α-N3Na
functional: GGA-PBEsol
mass per unit volume: 1.850 g/cm³
average nearest-neighbour interatomic distance: 1.510 Å
average distance from Na to its 6 nearest neighbors: 2.505 Å
measured: N3Na (hexagonal, R-3m): density 1.846 g/cm³ (293 K)

La4O4TeS [Cmmm]
functional: B3PW91
theoretical minimum direct energy gap: 3.808 eV